Fe2W2Ni (space group Cmmm) by WC (remark: doubtful: it includes the strain energy of another functional's geometry) -> Fe4Ni–W4Ni mixing energy (Fmmm endmembers as reference) 80.18 meV/atom